compound	space group	case	functional	remark	result
Pt8In2P	P4/mmm, No. 123	-	DFT (PBEsol)	-	electronic density of states near the Fermi level (within about 0.4 eV) 0.456 states/eV per atom
Li4Ba3Bi4	C2/m	neutral Ba interstitial, 33-atom cell	EV93	-	electronic density of states near the Fermi level (within about 0.4 eV) 0.108 states/eV per atom
Cu3AsSe4	I-42m, No. 121	P-for-Se substitution, 1 in every 16 substituted	hybrid DFT (HSE06)	-	electronic density of states near the Fermi level (within about 0.4 eV) 0.193 states/eV per atom
Ti3Sn	Pm-3m, No. 221	Zr-for-Sn substitution, 1 in every 8 substituted	hybrid DFT (HSE06)	-	electronic density of states near the Fermi level (within about 0.4 eV) 0.870 states/eV per atom
Pd3AuSb8	R-3	In substituting for Sb (next to 1 Au, 2 Pd and 1 Sb), 1 in 16	hybrid DFT (HSE06)	-	electronic density of states near the Fermi level (within about 0.4 eV) 0.289 states/eV per atom
Y10In3Te3	P-62m	neutral In vacancy, 32-atom cell	DFT (LDA)	-	electronic density of states near the Fermi level (within about 0.4 eV) 0.924 states/eV per atom
Zr2Ta2MoC5	Cm, No. 8	Sn-for-Ta substitution (site 1 of 2), 1 in every 6 substituted	DFT (r2SCAN)	-	electronic density of states near the Fermi level (within about 0.4 eV) 0.308 states/eV per atom
Ca3Au4Sn	R-3m	Pt substituting for Au (14-fold site), 1 in 16	r²SCAN+SOC	-	electronic density of states near the Fermi level (within about 0.4 eV) 0.380 states/eV per atom
BaNi2Cu3	Cmcm, No. 63	-	HISS	-	electronic density of states near the Fermi level (within about 0.4 eV) 0.354 states/eV per atom
Mn4Ir2Rh4Pt2AlGa3	Fmm2, No. 42	-	DFT (PBEsol)	-	electronic density of states near the Fermi level (within about 0.4 eV) 0.393 states/eV per atom; DOS spin polarization near E_F 36.07 %; largest local magnetic moment (spin contribution) 3.642 μ_B; energy relative to the composition-weighted average of Mn2IrRh2PtAl2 and Mn2IrRh2PtGa2 in their P-4m2 forms -0.654 meV atom⁻¹
Ge3Bi2S6	R3m, No. 160	neutral vacant S site (site 1 of 6), calculated in a cell of 33 atoms	hybrid DFT (HSE06)	-	electronic density of states near the Fermi level (within about 0.4 eV) 0.168 states/eV per atom
Pd4CuAl3	P4/mmm, No. 123	-	DFT (PBEsol)	-	electronic density of states near the Fermi level (within about 0.4 eV) 0.327 states/eV per atom
Ti2Pt2NiCuAl2	P-4m2, No. 115	Ag-for-Ni substitution, 1 in every 4 substituted	DFT (PBEsol)	-	electronic density of states near the Fermi level (within about 0.4 eV) 0.581 states/eV per atom
Ti2VMo5N4	Pmm2, No. 25	neutral vacant Ti site (site 2 of 2), calculated in a cell of 24 atoms	DFT (LDA)	-	electronic density of states near the Fermi level (within about 0.4 eV) 0.613 states/eV per atom
Sc6Te3SeS2	C2/m, No. 12	-	DFT (PBEsol)	-	electronic density of states near the Fermi level (within about 0.4 eV) 0.477 states/eV per atom
Hf3Ru2Ir	P4/mmm, No. 123	neutral vacant Hf site (next to 8 Ru), calculated in a cell of 24 atoms	DFT (r2SCAN)	-	electronic density of states near the Fermi level (within about 0.4 eV) 0.269 states/eV per atom
Pd2NiPt3Si4	Amm2, No. 38	-	DFT (PBEsol)	-	electronic density of states near the Fermi level (within about 0.4 eV) 0.181 states/eV per atom; shear modulus (VRH average) 47.73 GPa; isotropic Young's modulus in the Voigt–Reuss–Hill (VRH) scheme 133.0 GPa; highest Γ-point phonon frequency of the simulation cell 432.1 cm^-1; energy relative to the composition-weighted average of PdNi2Si2 and PdPt2Si2 in their P4/mbm forms 14.05 meV atom⁻¹; ν_VRH 0.393
Y5InSe4	I4/m, No. 87	neutral In-on-Y antisite (next to 2 In and 4 Se), calculated in a cell of 30 atoms	DFT (r2SCAN)	-	electronic density of states near the Fermi level (within about 0.4 eV) 0.344 states/eV per atom
copper(II) sulfide	F-43m, No. 216	-	DFT (r2SCAN)	-	electronic density of states near the Fermi level (within about 0.4 eV) 0.754 states/eV per atom
Rh2AgZn3	P4/mmm, No. 123	neutral vacant Rh site, calculated in a cell of 24 atoms	hybrid DFT (HSE06)	-	electronic density of states near the Fermi level (within about 0.4 eV) 0.217 states/eV per atom
Sc4Ga3Ge	Pmm2, No. 25	neutral vacant Sc site (next to 5 Ga and 2 Ge), calculated in a cell of 32 atoms	DFT (LDA)	-	electronic density of states near the Fermi level (within about 0.4 eV) 0.751 states/eV per atom
TiMoReS6	-	neutral Mo-on-S antisite (next to 1 Re and 2 Ti) in a sheet, calculated in a cell of 27 atoms	DFT (r2SCAN)	-	electronic density of states near the Fermi level (within about 0.4 eV) 0.131 states/eV per atom
SrMgAl2Si2	P-3m1, No. 164	-	WC	-	electronic density of states near the Fermi level (within about 0.4 eV) 0.302 states/eV per atom
MgWPt2	P4/mmm, No. 123	Cd-for-Mg substitution, 1 in every 8 substituted	DFT (PBEsol)	-	electronic density of states near the Fermi level (within about 0.4 eV) 0.497 states/eV per atom
IrCuIn4	Fmmm, No. 69	neutral In-on-Ir antisite, calculated in a cell of 24 atoms	r²SCAN+SOC	-	electronic density of states near the Fermi level (within about 0.4 eV) 0.429 states/eV per atom
Ca2Rh3PtSn4	P-4m2	neutral Rh vacancy (5-fold site), 30-atom cell	DFT (PBEsol)	-	electronic density of states near the Fermi level (within about 0.4 eV) 0.537 states/eV per atom
Mg8LaZn4	I4/mmm, No. 139	neutral vacant Mg site (12-fold site), calculated in a cell of 52 atoms	r²SCAN+SOC	-	electronic density of states near the Fermi level (within about 0.4 eV) 0.383 states/eV per atom
A15 V3Co	-	Ge-for-Co substitution, 1 in every 8 substituted	DFT (r2SCAN)	-	electronic density of states near the Fermi level (within about 0.4 eV) 0.971 states/eV per atom
YRe4Si2	P4_2/mnm, No. 136	-	HSE12s	-	electronic density of states near the Fermi level (within about 0.4 eV) 0.370 states/eV per atom
Ge2Si5C5	P3m1, No. 156	neutral native Si interstitial, calculated in a cell of 48 atoms	DFT (r2SCAN)	-	electronic density of states near the Fermi level (within about 0.4 eV) 0.092 states/eV per atom
YbNi4P2	P4_2/mnm, No. 136	neutral vacant Ni site, calculated in a cell of 28 atoms	DFT (r2SCAN)	doubtful	electronic density of states near the Fermi level (within about 0.4 eV) 1.751 states/eV per atom
HfFeIn5	Pmmm	neutral Hf vacancy, 28-atom cell	r²SCAN+rVV10	-	electronic density of states near the Fermi level (within about 0.4 eV) 0.392 states/eV per atom; total magnetization of the cell 0.000 μ_B; largest local magnetic moment (spin contribution) 2.578 μ_B